Simulation summary

## amorphous In2O3, O atom (neighbours In at 2.08 Å (which has 5 O), In at 2.15 Å (6 O), In at 2.15 Å (6 O); 3.3 Å from the defect) at an O vacancy holding one H (charge +1; as H on metal; the missing O was bonded to 3 In; nearest metals In at 2.3 Å, In at 2.7 Å, In at 2.8 Å, In at 2.8 Å and In at 3.6 Å)
LAK on r²SCAN geometries results
remark: such values missed their lab check; a learned potential made the glass
¹⁷O NMR quadrupolar coupling parameter C_Q: 5.09 MHz
EFG asymmetry parameter η: 0.34

## amorphous In-Ga-Zn oxide (In:Ga:Zn = 3:1:2), O atom (bonded to 3 In and 1 Zn at 2.13 to 2.20 Å), defect-free, quenched sample 7
r²SCAN with semicore states results
remark: such values missed their lab check; a learned potential made the glass; the sign means little, as η is near 1
¹⁷O NMR quadrupolar coupling parameter C_Q: 1.24 MHz